Calculated properties

| compound | symmetry | case | theory | remark | formation energy [eV] |
|---|---|---|---|---|---|
| monoclinic ordered Ga0.75Al0.25As | Pm | neutral lithium interstitial (Li_{i}), 32-atom cell, from the pure elements | WC | doubtful: it includes the strain energy of another functional's geometry | 0.03 |